DFT results

Formula  Space group  System  Theory  NH3 adsorption energy (HSE06+D4) [eV]
SmNbO4 (samarium niobate)  C2/c  (010) surface, slab: large  the study of adsorption in HSE06+D4 (starting from r2SCAN's structures)  -1.09